According to PBEsol, Hg₄GeSTe₄ [I4mm] has a heat of formation of -0.08 eV atom⁻¹.
According to HSE06, TiVSi (titanium vanadium silicide) [P4/nmm] has a heat of formation of -0.78 eV atom⁻¹.
At the MACE-MPA-0 (machine-learned potential) level, Ti₂Se₃ (titanium selenide) [P2₁/m] shows a heat of formation of -1.19 eV atom⁻¹.
At the PBEsol level, ordered Cd₀.₈Mg₀.₂S₀.₂Te₀.₈ [R3m] shows a heat of formation of -0.49 eV atom⁻¹.